First-principles data

Q: What does PBEsol give for orthorhombic Al6GaInAs8 (#44)?
A: The ΔE_mix vs. Amm2 GaAl3As4 and Amm2 InAl3As4 is 1.513 meV/atom.